Computed values

LaIr2B2 in Fddd
functional: r²SCAN
computed band gap: 0.00 eV

PdRb2I4 in P4/mmm, tetragonal
functional: r²SCAN+rVV10
formation energy: -1.07 eV/atom

SnPbO2 in Pmma, orthorhombic
functional: r²SCAN+rVV10
density: 7.89 g/cm³
energy above competing phases: 98 meV/atom
cohesive energy: 4.40 eV/atom

Mg-ZIF (2-CH3, 4-F, 5-F)
functional: our DFT code (PBE-D3)
stiffness under even strain: 4.56 GPa
static permittivity: 2.04
density: 0.973 g/cm³

GaMg in I41/a, tetragonal, (130) facet
functional: r²SCAN
work function: 3.86 eV

α-aluminium trifluoride in R-3c, rhombohedral
functional: HSE06
computed band gap: 10.71 eV
experiment: band gap 11.0 eV (approximate value)

bismuth orthoarsenate (BiAsO4) in I41/amd, tetragonal
functional: G0W0 with the Bethe-Salpeter equation (from r²SCAN)
computed optical gap by G0W0 and the Bethe-Salpeter equation: 5.11 eV
energy of the lowest direct exciton by G0W0 and the Bethe-Salpeter equation: 5.18 eV
computed binding energy of the exciton that the optical gap counts: 0.47 eV

Re3B in Cmcm, orthorhombic
functional: PBEsol
formation energy: -0.23 eV/atom

InAs strained by +1.2%
functional: golden rule with model ε(q) on k·p from HSE with spin-orbit coupling, exact exchange interpolated by composition
log10 of the direct electron Auger coefficient Cn: -26.28 cm⁶/s
log10 of the direct hole Auger coefficient Cp: -26.75 cm⁶/s

ThN2H2 in Pa-3, cubic
functional: r²SCAN+rVV10
net magnetic moment: 0.00 μB/atom

calcium magnesium silicide (CaMgSi) in P63/mmc, hexagonal, (10-12) facet
functional: r²SCAN
surface energy: 0.70 J/m2

barium imide (BaNH) in P4/nmm, tetragonal
functional: r²SCAN+rVV10
computed band gap: 1.58 eV

beta-manganese(IV) oxide
functional: r²SCAN+U
density: 5.21 g/cm³
energy above competing phases: -71 meV/atom
experiment: density 5.026 g/cm³ (pyrolusite, specific gravity)

annealed Ga-doped Ge (Ga content 10^20.35 cm⁻³, growth temperature 650 °C, hydrogen pressure during growth 10^−1 bar, annealing temperature 300 °C)
functional: VASP (PBEsol with hybrid band edges)
log10 of the holes per cm³: 20.35

BaTeI in C2/m, monoclinic, (100) facet
functional: rev-vdW-DF2
ionization energy: 4.90 eV

Ir3Ta2B5 in Imm2, orthorhombic
functional: r²SCAN
volume: 11.0 Å³/atom